HSE06 gives a Si substitutional on Al next to a F substitutional on O in rhombohedral LAO a binding energy (positive if they attract) (Fermi level at the valence band's top) of -0.25 eV, a binding energy (positive if they attract) (Fermi level at mid-gap) of -0.25 eV and a binding energy (positive if they attract) (Fermi level at the conduction band's bottom) of -0.25 eV.

r2SCAN+rVV10 with HSE06 band edges gives Mn on Zn's site in CsHoZnTe3 (space group Cmcm) (in the growth that favours it most) a formation energy with Fermi level in mid gap of 0.02 eV.

r2SCAN gives Fe4AuAl5 (space group P4/mmm, no. 123) a field gradient Vzz (Au) of -8.80 ×10²¹ V/m², a field gradient's asymmetry (Au) of 0.00, a quadrupole coupling size (Au) of 116 MHz and a highest NQR line (Au) of 58.2 MHz.

HSE06 + spin-orbit coupling gives conduction electrons in Ca3Ga5 (space group Cmcm, no. 63) a Seebeck coefficient at 300 K (doping 1e+18 per cm³) of 5 μV/K, a Seebeck coefficient at 300 K (doping 1e+19 per cm³) of 5 μV/K and a Seebeck coefficient at 300 K (doping 1e+21 per cm³) of 8 μV/K.